When Y2ZnIn in P4/mmm is calculated with MS0, the electronic DOS in a window of about ±0.2 eV centered on the Fermi energy is 0.663 states/eV per atom and the mean carrier speed at the Fermi energy is 3.651 10⁵ m/s. When CaSnN2 in I-42d is calculated with TASK, the m_h* (harmonic average over directions) is 1.120 m_0. We ran SevenNet-0+D3(BJ) (machine-learned potential) on AlInWO6 in P312 and found that its volume is 11 Å³ per atom. When Y5In in P4/mmm is calculated with SevenNet-0 (machine-learned potential), the volume is 31 Å³ per atom.